First-principles data

Within ωB97M-V//r²SCAN+rVV10, the etch step Br2(g) → Br (on 1 Hf and 1 O) + Br (on 2 Hf) (Br2 breaking its Br-Br bond) on clean m-HfO2(001) (1.06 nm² cell) (remark: not checked against measurements; a higher saddle may lie on the way; the saddle covers only a later part of the step; the surface is metastable, as it has a lower form) is found to have an energy barrier from the adsorbed state of 0.10 eV and an apparent activation barrier relative to the separated reactants of -1.07 eV.

The ligand transfer F* + AlCl(CH3)2 → Cl* + AlF(CH3)2, which hands Cl to a top Si atom (originally bonded to 3 O and 1 F) on low-cristobalite SiO2(101) with 4.9 F per nm² (1.63 nm² cell) was studied in HSE06-D3(BJ)//r²SCAN+rVV10 (remark: r2SCAN+rVV10 missed its lab check on barriers; a higher saddle may lie on the way; the saddle covers only part of the step), where its energy barrier from the adsorbed state equals 0.76 eV, its apparent activation barrier relative to the separated reactants equals 0.16 eV and its maximum energy climb along the path through desorption, from any state to a later one equals 0.87 eV.

Within rev-vdW-DF2//r²SCAN+rVV10, the reaction Si-H* + MoO2Cl2 → Si-MoO2Cl* + HCl (ligand exchange on a hydrogen-ended surface) on Si(100)-(2×1), with one H on each dimer atom (1.18 nm² cell) (remark: not checked against measurements) is found to have an energy barrier measured from the adsorbed state of 1.26 eV, a relative energy of the transition state (zero = separated reactants) of 0.88 eV, a reverse barrier height with respect to the products in their adsorbed state of 0.44 eV and an overall barrier height, largest energy difference between any state and a later, higher one, counting desorption of 1.26 eV.

The reaction C3H8Cl2NSi* + H* → C3H9Cl2NSi at a full inhibitor layer of trichloro(propyl)silane (bound by Si(nPr)Cl3 + H* → SiC3H7Cl2* + HCl; 2.6 per nm²) on a-Si3N4 with 4.3 NH2/nm² and 4.3 NH/nm² (1.16 nm² cell) was studied in ωB97M-V//r²SCAN+rVV10 (remark: r2SCAN+rVV10 missed its lab check on layers' densities and losses; its edge-sharing tetrahedra may be unusually reactive; one patch of a glass that a learned potential made; the slab has a lower form), where its activation barrier equals 2.85 eV.

Within r²SCAN+rVV10, the ligand transfer O* + NbF5 → O-NbF4* + F*, which hands F to a top Al atom (originally bonded to 3 O) on bare alpha-Al2O3(0001) (1.37 nm² cell) (remark: not checked against measurements; a higher saddle may lie on the way) is found to have an energy barrier from the adsorbed state of 0.13 eV, an apparent activation barrier relative to the separated reactants of -4.44 eV, a reverse reaction barrier of 0.12 eV and an effective barrier, defined as the largest rise from any state to a later state of 0.13 eV.

Within r²SCAN+rVV10, the reaction Ru(PhEt)(Et-chd) → C16H21Ru* + H* (by C-H scission; Ru(PhEt)(Et-chd) = (1-ethyl-1,4-cyclohexadiene)(ethylbenzene)ruthenium) on pristine Pt(111) (1.07 nm² cell) (remark: this method missed its lab check on barriers; crowded by its periodic images; its electronic state is in doubt; the adsorbed molecule has a nearly broken bond) is found to have a reaction barrier from the adsorbed state of 0.81 eV.

Within r²SCAN+rVV10, the reaction MoO2Cl2 → MoO2Cl* + Cl* (dissociative adsorption) on bare amorphous InGaZnO4 (1.16 nm² cell) (remark: this method missed its lab check on barriers; one patch of a glass that a learned potential made) is found to have a reaction barrier with respect to the adsorbed initial state of 0.78 eV, a transition state energy ETS referenced to the non-interacting reactants of -2.32 eV and an Ea,rev of 0.13 eV.

Within r²SCAN+rVV10, the reaction B-N + H2O → B-OH + H-N of one molecule with one B-N bond in H-containing amorphous SiBCN (8 at.% H, simulated as Si28B24N54C8H10) (at the bond with the lowest transition state found) (remark: barely checked against measurements; the glass is a bond-switching model; this glass's gap and easiest reactions may be those of defects; probably about 0.2 eV too low, to judge by coupled cluster on molecules; the attacked bond doesn't fully break; includes the molecule's move from another atom, where it may react more easily) is found to have an activation energy Ea from the lowest-energy pre-reaction state at the bond of 0.81 eV.

Within r²SCAN+rVV10, the reaction triazole → C2H3N3* (with its ring open; triazole = 1,2,4-triazole) on pristine Cu(111) (0.88 nm² cell) (remark: this method missed its lab check on barriers) is found to have a reaction barrier from the adsorbed state of 1.79 eV and a ΔETS (vs. separated reactants) of 0.84 eV.

Within r²SCAN+rVV10, the reaction Si2H6(g) → SiH3* + SiH3* (dissociative adsorption) at the two atoms of one dimer (bare Si and bare Si) on Si(001) 2×1 surface, H-terminated away from the reaction site, with one Ge atom immediately beneath the site (2.36 nm² cell) (remark: this method missed its lab check on barriers) is found to have an energy barrier measured from the adsorbed state of 0.46 eV, a relative energy of the transition state (zero = separated reactants) of 0.01 eV, an Ea,rev of 2.68 eV and an energetic span of the reaction path (largest rise from any state to a later one) of 0.46 eV.

Within r²SCAN+rVV10, the reaction Si-Si + H2O → Si-OH + H-Si of one molecule with one Si-Si bond in a-Si:H with 10 at.% H (H12Si108 model) (mean over 3 typical bonds) (remark: barely checked against measurements; a learned potential made the glass; probably about 0.2 eV too low, to judge by coupled cluster on molecules; many such bonds gave no path; at some sites a higher saddle may lie on the way) is found to have an activation energy Ea from the lowest-energy pre-reaction state at the bond of 1.02 eV.

Within optB88-vdW//r²SCAN+rVV10, the reaction Mo(C6H6)2 → C12H11Mo* + H* (by C-H scission) at a full inhibitor layer of bis(dimethylamino)dimethylsilane (bound by SiMe2(NMe2)2 → SiC4H12N* + C2H6N*; 1.3 per nm²) on pristine W(110) (1.48 nm² cell) (remark: not checked against measurements; the inhibitors move aside, over an unknown barrier) is found to have a reaction barrier from the adsorbed state of 1.25 eV.

Within optB88-vdW//r²SCAN+rVV10, the reaction HBpin → C6H12BO2* + H* (by C-H scission; HBpin = pinacolborane) on pristine Mo(110) (1.12 nm² cell) (remark: r2SCAN+rVV10 missed its lab check on barriers) is found to have a reaction barrier from the adsorbed state of 0.78 eV and a ΔETS (vs. separated reactants) of -1.02 eV.

The etch step *ZrF + HF(g) → *ZrF-F + H (on 1 O) (HF splitting its H-F bond; once the site has reacted with 1 HF) on bare monoclinic ZrO2(-111) (1.33 nm² cell) was studied in r²SCAN+rVV10 (remark: not checked against measurements; a higher saddle may lie on the way; the saddle covers only a later part of the step), where its energy barrier from the start of the reaction path equals 0.06 eV, its apparent activation barrier relative to the separated reactants equals -1.49 eV and its effective barrier, defined as the largest rise from any state to a later state equals 0.06 eV.

Within optB88-vdW//r²SCAN+rVV10, the reaction EtOH → OEt* + H* (by O-H scission; EtOH = ethanol) on pristine Co(0001) (0.84 nm² cell) (remark: r2SCAN+rVV10 missed its lab check on barriers) is found to have a reaction barrier from the adsorbed state of 0.86 eV and a ΔETS (vs. separated reactants) of 0.17 eV.

The reaction Mo(CO)5* + H2 → Mo(CO)4(H2)* + CO on Cu2O(100) with 5.6 bridging OH per nm² (a model of copper's native oxide), carrying the product of Mo(CO)6 → Mo(CO)5* + CO (1.43 nm² cell) was studied in rev-vdW-DF2//r²SCAN+rVV10 (remark: not checked against measurements; a lower path may exist; the ligand could probably leave far faster unaided), where its reaction barrier from the adsorbed state equals 1.23 eV and its ΔETS (vs. separated reactants) equals 1.15 eV.

The etch step *AuCl2 + *Cl → AuCl3(g) (the Au is an adatom, and takes Cl from the terrace) on Cl-covered Au(111) (5.2 Cl atoms per nm² on the terrace) (1.16 nm² cell) was studied in RPBE//r²SCAN+rVV10 (remark: not checked against measurements; the saddle may be that of another motion), where its activation energy equals 0.57 eV, its energy barrier of the back reaction from the adsorbed products equals 0.37 eV and its maximum energy climb along the path through desorption, from any state to a later one equals 1.13 eV.

Within RPBE//r²SCAN+rVV10, the reaction H* + H* → H2(g) (recombinative desorption) at the two atoms of one dimer (Si-H and Si-H) on H-terminated Si(001)-(2×1) with a subsurface Sb neighbour (one atom, just below the reaction site) (2.36 nm² cell) (remark: r2SCAN+rVV10 missed its lab check on barriers; its electronic state is in doubt) is found to have an activation energy of 2.10 eV and a reverse barrier height with respect to the products in their adsorbed state of 1.12 eV.

The etch step *GaCl2 + *N + HF(g) + HF(g) → *GaCl2-F + *N-H + HF(g) (HF splitting its H-F bond over GaCl2 and N, with a second HF as the proton's relay) on GaN(0001), with three Cl for every four top Ga atoms (1.05 nm² cell) was studied in HSE06-D3(BJ)//r²SCAN+rVV10 (remark: not checked against measurements; a higher saddle may lie on the way; other bonds change too; the polar slab has an unscreened field; the saddle covers only a later part of the step), where its energy barrier from the adsorbed state equals 1.88 eV, its apparent activation barrier relative to the separated reactants equals 0.99 eV and its maximum energy climb along the path through desorption, from any state to a later one equals 1.88 eV.

Within r²SCAN+rVV10, the etch step *TiCl2 + HCl(g) → *TiCl2-Cl + H (on 1 O) (HCl splitting its H-Cl bond) on TiO2(110) (rutile, chlorinated, terminal Cl: 2.6 nm⁻², bridging Cl: 2.6 nm⁻²) (at a site where one Ti atom starts bonded to O at 1.83, O at 1.84, O at 1.96, O at 2.01, Cl at 2.47, Cl at 2.50 Å, 1.15 nm² cell) (remark: not checked against measurements; a higher saddle may lie on the way; includes the strain of a crowded layer; sensitive to the slab's thickness; the saddle covers only a later part of the step) is found to have an energy barrier from the adsorbed state of 1.31 eV, an apparent activation barrier relative to the separated reactants of 0.62 eV and an effective barrier, defined as the largest rise from any state to a later state of 1.31 eV.

The reaction NH3(g) → NH2* + H* (dissociative adsorption) at two bonded surface atoms (bare Ge and bare Ge) on otherwise H-terminated Ge(110) (1.36 nm² cell) was studied in RPBE//r²SCAN+rVV10 (remark: r2SCAN+rVV10 missed its lab check on barriers), where its energy barrier measured from the adsorbed state equals 1.59 eV, its relative energy of the transition state (zero = separated reactants) equals 1.00 eV and its Ea,rev equals 1.45 eV.

Within ωB97M-V//r²SCAN+rVV10, the ligand transfer F* + BBr3 → Br* + BFBr2, which hands Br to a top Hf atom (originally bonded to 6 F) on HfF4(100) surface (1.52 nm² cell) (remark: r2SCAN+rVV10 missed its lab check on barriers; a lower path may exist) is found to have an energy barrier from the adsorbed state of 0.35 eV, an apparent activation barrier relative to the separated reactants of -0.35 eV, an energy barrier of the back reaction from the adsorbed products of 0.35 eV and a maximum energy climb along the path through desorption, from any state to a later one of 0.35 eV.

Within RPBE//r²SCAN+rVV10, the ligand transfer F* + HBr → Br* + HF, which hands Br to a top Ga atom (originally bonded to 3 F and 2 O) on fluorinated β-Ga2O3(010) with 11.6 F/nm² (1.37 nm² cell) (remark: r2SCAN+rVV10 missed its lab check on barriers; the barrier may be largely the molecule's release from another site; the surface is metastable, as it has a lower form; this method's largest rise lies between other states) is found to have an energy barrier from the adsorbed state of -0.01 eV, an apparent activation barrier relative to the separated reactants of 0.00 eV, an energy barrier of the back reaction from the adsorbed products of 0.80 eV and a maximum energy climb along the path through desorption, from any state to a later one of 0.42 eV.

Within r²SCAN+rVV10, the reaction [C3H7O]* + Ru(EtCp)2 → EtCp* + [C3H7O]Ru(EtCp) (Ru(EtCp)2 = bis(ethylcyclopentadienyl)ruthenium) at a full inhibitor layer of isopropanol (bound by iPrOH → C3H7O* + ½ H2; 5.0 per nm²) on bare TiN(100) (1.78 nm² cell) (remark: not checked against measurements; from a constrained structure, not a true saddle; its electronic state is in doubt) is found to have a reaction barrier from the adsorbed state of 8.87 eV.